Simulation summary

interfacial O-Si⁴⁺-O hop of P in Si(111)/SiO2 (model E, site 34, θ(Si-O-Si) = 155° and 145°, ε = +3.7%, q = +1) / HSE06 (CP2K, on a learned potential's structure, auxiliary basis: admm-tz2p) / formation energy relative to the atom in crystalline Si and a host with the same charge: 1.82 eV
a (10-13) grain boundary in Ru with S in hole 1 / r²SCAN / segregation energy per defect: -0.89 eV / boundary energy: 0.16 J/m² / excess volume: 0.488 Å
a Σ11(113) grain boundary in Mo with S in hole 2 / r2SCAN (our DFT code, on a learned potential's structure, lead ang: 27, mesh ang: 28, transmission mesh ang: 130) / specific resistance: 1.030 fΩ m²
F hop along Si²⁺-O-Si³⁺ at SiO2/Si(110) (interface model C, across site 11, ∠Si-O-Si = 135°, q = -1) / HSE06 (CP2K, on a learned potential's structure) / migration barrier: 0 eV
O adlayer on a monolayer Co film atop Cu on Ni(111) under an imposed strain of +3% / the mean of r2SCAN and BEEF-vdW / O adsorption energy at 1/4 ML: -2.99 eV / upright O vibration at 1/4 ML: 454 cm⁻¹ / energy of swapping the top two layers under oxygen: 0.37 eV/atom
Σ5(310) GB in Cu with interstitial C at site 3 / r2SCAN (CP2K, on a learned potential's structure, mesh ang: 28, transmission mesh ang: 130) / specific resistance: 0.627 fΩ m²
amorphous Ni0.50Ge0.50 contact on Ge (sample 3) with Se in place of the Ge atom at site 2 in the film (adjacent to 2 Ni and 3 Ge) / r2SCAN (our DFT code, on VASP's structure, k points: 4) / segregation energy from the bulk: -1.62 eV / shift of the electron barrier: -0.06 eV
Σ3(112) GB of W with H_i at site 3 and Si_W at the tight site / r2SCAN (our DFT code, on a learned potential's structure, mesh ang: 24) / segregation energy per defect: -0.0600 eV
atomic oxygen on the Ag monolayer supported on Au(111) / r2SCAN (VASP, free layers: 2, k points: 12, layers: 4) / O adsorption energy at 1/4 ML: -0.57 eV / change in work function at 1/4 ML: 1.07 eV
insertion channel of the BBr + H3Si-Cl reaction / CCSD(T) (PySCF, basis: cc-pV(T+d)Z) / insertion barrier: 33.87 kJ/mol
(10-11) grain boundary in Ru with interstitial O at site 3 / r2SCAN (our DFT code, on a learned potential's structure, mesh ang: 32) / segregation energy per defect: -0.49 eV
amorphous Y0.33Si0.67 contact on Si (sample 4) with P in place of the Si atom at site 3 in the film (adjacent to 3 Y and 3 Si) / r2SCAN (VASP, relaxed, k points: 4) / segregation energy from the bulk: -1.11 eV / shift of the electron barrier: 0.071 eV / volume added by the dopant: 2.04 Å³
silicon atom jump along the Si(III)–O–Si(III) linkage (across 27, 138° Si–O–Si angle) at the model B interface between Si(110) and SiO2 / HSE06 (CP2K, on relaxed structures, arrangements: 3) / formation energy relative to the atom in crystalline Si: 3.59 eV
substitutional Sb on Si site 1 (2 Ge and 2 Si neighbors) in layer 1 of the a-Ti0.33(Si,Ge)0.67/Si0.5Ge0.5 interface (sample 2) / HSE06 + SOC / segregation energy from the bulk: -1.03 eV / shift of the electron barrier: -0.299 eV
O/Rh(1 ML)/Pt(111) (1.34 L O2 dosed at 350 K) / BEEF-vdW (VASP, runs: 64) / adsorption energy of the last O atoms: -1.82 eV / mean O adsorption energy: -2.25 eV
arsenic migrating along Si⁰-Si¹⁺-O at a thick interface between (001)-oriented silicon and SiO2 (structure G, entry no. 26, 2.33 Å Si-Si bond, 137° Si-O-Si angle) / HSE06 (CP2K, on relaxed structures, arrangements: 3) / energy change in the hop: -0.740 eV
O/Ta(110) system after a total O2 exposure of 3 L at T = 350 K / the mean of r2SCAN and BEEF-vdW (remark: a saddle wasn't confirmed) / adsorption energy of the last O atoms: -4.96 eV / mean O adsorption energy: -5.01 eV
insertion channel of the SnHF + H3Si-F reaction / CCSD(T) (PySCF, jul-cc-pV(D+d)Z) / binding energy of the complex: 39.68 kJ/mol
Co Σ11(113) GB with P substituted at its most open site / LDA (VASP, mesh ang: 32) / segregation energy per defect: 0.0200 eV
substitutional S on Si site 1 (1 Ge and 3 Si neighbors) in layer 4 of the a-Ti0.33(Si,Ge)0.67/Si0.5Ge0.5 interface (sample 4) / r2SCAN (VASP, relaxed, k points: 4) / segregation energy from the bulk: -0.44 eV / shift of the electron barrier: -0.385 eV / volume added by the dopant: 3.65 Å³
Cu Σ19(331) GB with S_Cu at the tight site / LDA (VASP, on a learned potential's structure, mesh ang: 32) / segregation energy per defect: -0.51 eV
Si⁰–Si²⁺–O hop of oxygen in model A of the interface between (001) silicon and SiO2 (entry path 12, Si–Si bond length 2.33 Å, Si–O–Si bond angle 138°) / r2SCAN (VASP, relaxed, cutoff ev: 600, force limit: 0.03, mesh: 4) / formation energy relative to the atom in crystalline Si: -0.48 eV
substitutional gallium impurity at the amorphous-Ti0.50Si0.50-on-Si contact (sample 9, atomic plane 2, Si site 4, first shell of 2 Ti and 4 Si) / r2SCAN (VASP, relaxed, k points: 4) / segregation energy from the bulk: -1.38 eV / shift of the electron barrier: 0.082 eV / volume added by the dopant: 0.486 Å³
In-for-Ge substitution at plane 3, site 3 (2 Ge + 2 Si coordination) in a-Ti0.50(Si,Ge)0.50-on-Si0.5Ge0.5 contact sample 10 / HSE06 (VASP, unrelaxed, spin orbit: False) / segregation energy from the bulk: -0.69 eV / shift of the electron barrier: 0.469 eV